Simulation summary

Q: What does HSE give for the point defect Zr_{Si} in 3C-SiC (charge-neutral) (remark: from a small supercell, whose images affect the defect strongly)?
A: The diagonal element of the isotropic on-site force-constant matrix of Zr is 26.5 eV/Å².